We ran r2SCAN on SnAu$_2$Ba$_2$ (Immm) ((100) in-plane biaxial strain of +3%) and found that its maximum first-shell Ba–neighbour separation r$_{max}$ is 4.226 Å and its lattice strain Δd/d$_0$ of the (100) planes is -2.639 %.

We ran r2SCAN on ordered BaS$_{0.25}$Se$_{0.75}$ (Cmmm) ((100) in-plane biaxial strain of +2.4%) and found that its maximum first-shell Ba–neighbour separation r$_{max}$ is 3.412 Å and its lattice strain Δd/d$_0$ of the (100) planes is -1.646 %.

We ran r2SCAN on ordered Ba$_{0.5}$Sr$_{1.5}$CoPdN (Fmmm) ((010) in-plane biaxial strain of +0.5%) and found that its maximum first-shell Ba–neighbour separation r$_{max}$ is 2.840 Å and its lattice strain Δd/d$_0$ of the (010) planes is -0.274 %.

We ran HSE06 on Ag$_2$Ba$_2$S$_2$Se (C2/m) ((001) in-plane biaxial strain of +3%) and found that its maximum first-shell Ba–neighbour separation r$_{max}$ is 3.651 Å and its lattice strain Δd/d$_0$ of the (001) planes is -1.335 %.